rSCAN run on ordered In₀.₇₅Ga₀.₂₅Se (space group Pm3̄m) (remark: doubtful: it includes the strain energy of another functional's geometry) finished: energy relative to the composition-weighted average of InSe and GaSe in their Fm3̄m forms = 8.476 meV/atom